[HSE06 ΔSCF on r2SCAN geometries] a-InGaZnO₄ at a low density of 5.53 g/cm³, O atom (of those within 4 Å) whose 1s level changes most at an O vacancy holding one H (charge -1; with two electrons trapped on metals) (remark: not checked against measurements; a learned potential made the glass; without the cell's charged background, about 0.2 eV higher per unit of positive charge; some sites may ionize in a larger cell; some sites aren't minima in HSE06; some sites include a lasting rearrangement of the glass; most sites are probably less stable than at charge +1): core-level O 1s binding-energy shift (relative to its element's mean in the defect-free film, mean over 24 sites) = -0.27 eV, core-level O 1s binding-energy shift (relative to its element's mean in the defect-free film, lowest of 24 sites) = -1.30 eV, core-level O 1s binding-energy shift (relative to its element's mean in the defect-free film, highest of 24 sites) = 0.94 eV, core-level O 1s binding-energy shift (relative to its element's mean in the defect-free film, mean over the 3 sites where it's bonded to 2 In and 1 Ga) = -0.39 eV, core-level O 1s binding-energy shift (relative to its element's mean in the defect-free film, mean over the 6 sites where it's bonded to 1 In, 1 Ga and 1 Zn) = -0.59 eV, core-level O 1s binding-energy shift (relative to its element's mean in the defect-free film, mean over the 3 sites where it's bonded to 1 In, 1 Ga and 2 Zn) = -0.16 eV